Computed values

Crystal; Symmetry; System; Theory; Remark; Result
hexagonal La2O3; P-3m1; Hf on La's site next to interstitial O, charge 0, spin 1/2, about Cs symmetry, nucleus: La with 8 O at 2.38 to 2.97 Å, 2.97 Å from the atom with the most spin, mean of 2 alike; r2SCAN on HSE06 geometries; "this charge is never the stable one; the isotropic part lacks core polarization"; "isotropic ¹³⁹La hyperfine coupling a -18.9 MHz; axial ¹³⁹La hyperfine coupling b (A∥ = a + 2b) -1.28 MHz"
gas-phase reaction Ti(hmds)(OMe)3 → Ti(OMe)3 + hmds; -; hmds: bis(trimethylsilyl)amido; a collision-limit estimate on r2SCAN-D4//PBE0-D3(BJ); not checked against measurements; "log10 of an upper bound on the high-pressure rate constant in s⁻¹ (200 °C) -19.2; log10 of an upper bound on the high-pressure rate constant in s⁻¹ (300 °C) -12.0; log10 of an upper bound on the high-pressure rate constant in s⁻¹ (400 °C) -7.0"
bare β-Ga2O3(010); -; "C atom (in C2H5; bonded to 2 H and C, and to Ga of the surface) of reacted ZnEt2 (split into C2H5Zn (on Ga and O) and C2H5 (on Ga)), coverage 0.73 per nm²"; r2SCAN ΔSCF on r2SCAN+rVV10 geometries; "its lab check passed, but had no case like this; the surface is metastable, as it has a lower form; other products may be lower"; core-level C 1s binding energy (from the vacuum level of the adsorbate-free surface, calibrated to one measured line) 289.47 eV
clean Ru(0001) surface; -; band of the W-F stretch of F bonded to W (one mode per cell) at the reacting site before the step WF5* → WF4* + F* (earlier: WF6 dissociates at its bond to F), 1.0 nm² cell; r2SCAN+rVV10; -; "mean length of the stretching bonds 1.850 Å; Cartesian force constant between the bond's two atoms (along the bond) 27.4 eV/Å²"